Computed values

According to DFT (PBE), the (110) surface of TiCoCu2 (Pmmm) (4.3 Å film) (remark: doubtful) has a γ$_{surf}$ of 1.6 J m-2.
According to DFT (PBE), the (0 1 0) surface plane of NbPt$_2$ (Immm, #71) (6.0 Å thick) has a γ$_{surf}$ of 2.7 J m-2.
According to MACE-MPA-0 (machine-learned potential), the (10$\bar{1}$0) surface plane of L1₁-ordered PtCu (5.5 Å thick) has a γ$_{surf}$ of 1.7 J m-2.
At the r2SCAN meta-GGA level, the (0 1 0) surface plane of YSc$_2$In$_2$N$_5$ (Imm2, #44) (6.9 Å thick) shows a γ$_{surf}$ of 1.1 J m-2.
According to PET-OMat-S (machine-learned potential), the (1 1 0) surface plane of beta-GaN (11.2 Å thick) has a γ$_{surf}$ of 1.7 J m-2.
According to PBEsol+D3, the (010) surface of Ga2Te3 (Cc) (12.9 Å film) (remark: doubtful: it includes the strain energy of another functional's geometry) has a γ$_{surf}$ of 0.4 J m-2.
At the DFT (PBEsol) level, the (11$\bar{2}$0) surface plane of trigonal Ti$_2$C (R$\bar{3}$m, #166) (6.1 Å thick) shows a γ$_{surf}$ of 3.2 J m-2.
At the r2SCAN meta-GGA level, the (11$\bar{2}$0) surface plane of Li$_4$CdP$_2$ (R$\bar{3}$m, #166) (10.9 Å thick) (remark: doubtful: it includes the strain energy of another functional's geometry) shows a γ$_{surf}$ of 0.6 J m-2.
At the DFT (PBEsol) level, the (1 0 0) surface plane of ordered Sc$_{0.6}$In$_{0.4}$N (C2/m, #12) (4.6 Å thick) shows a γ$_{surf}$ of 2.4 J m-2.
According to PET-OMat-S (machine-learned potential), the (1 1 0) surface plane of ordered Sc$_{0.75}$In$_{0.25}$N (P4/mmm, #123) (4.5 Å thick) has a γ$_{surf}$ of 1.0 J m-2.
At the DFT (PBE) level, the (0 0 1) surface plane of ε-FeSi (P2$_1$3, #198) (8.9 Å thick) (remark: doubtful) shows a γ$_{surf}$ of 2.4 J m-2.
According to PET-OMat-S (machine-learned potential), the (11$\bar{2}$0) surface plane of TaNbMo$_3$ (R3m, #160) (4.5 Å thick) has a γ$_{surf}$ of 2.5 J m-2.
At the optB88-vdW level, the (1 0 0) surface plane of ordered In$_{0.8}$Ga$_{0.2}$Sb (I$\bar{4}$m2, #119) (4.6 Å thick) (remark: doubtful: it includes the strain energy of another functional's geometry) shows a γ$_{surf}$ of 0.4 J m-2.
At the DFT (PBEsol) level, the (0 0 1) surface plane of wolframite-type MgWO$_4$ (5.0 Å thick) (remark: doubtful: it includes the strain energy of another functional's geometry) shows a γ$_{surf}$ of 1.0 J m-2.
At the PET-OMat-S (machine-learned potential) level, the (0 1 0) surface plane of fergusonite YNbO$_4$ (10.9 Å thick) shows a γ$_{surf}$ of 1.0 J m-2.
At the MACE-MPA-0 (machine-learned potential) level, the (0 1 0) surface plane of PtNiGeSi (Pmc2$_1$, #26) (18.0 Å thick) shows a γ$_{surf}$ of 1.5 J m-2.
According to PET-MAD-S 1.6 (machine-learned potential), the (110) surface of Pb4SnSe5 (I4/mmm) (6.1 Å film) has a γ$_{surf}$ of 0.1 J m-2.
At the MEAM (force field) level, the (10$\bar{1}$1) surface plane of hexagonal close-packed Rh (8.3 Å thick) shows a γ$_{surf}$ of 2.7 J m-2.
According to PET-OMat-S (machine-learned potential), the (1 1 1) surface plane of fluorite-type AuIn$_2$ (11.3 Å thick) has a γ$_{surf}$ of 0.5 J m-2.
At the r2SCAN meta-GGA level, the (100) surface of Ag2NiSn (P4/nmm) (8.4 Å film) shows a γ$_{surf}$ of 1.0 J m-2.
At the PET-MAD-S 1.6 (machine-learned potential) level, the (0 1 0) surface plane of B$_4$N$_3$P (Cm, #8) (6.8 Å thick) shows a γ$_{surf}$ of 0.5 J m-2.
According to revPBE+D3(BJ), the (1 0 0) surface plane of ordered Si$_{1.5}$Ge$_{0.5}$C (I$\bar{4}$m2, #119) (9.8 Å thick) (remark: doubtful: it includes the strain energy of another functional's geometry) has a γ$_{surf}$ of 1.5 J m-2.
According to DFT (PBEsol), the (1 1 0) surface plane of zinc-blende ZnS (F$\bar{4}$3m, #216) (9.5 Å thick) has a γ$_{surf}$ of 0.5 J m-2.
According to RPBE, the (1 1 1) surface plane of bcc K (21.4 Å thick) (remark: doubtful: it includes the strain energy of another functional's geometry) has a γ$_{surf}$ of 0.1 J m-2. In experiments on K (Im-3m), the mean surface energy is 0.12 J/m².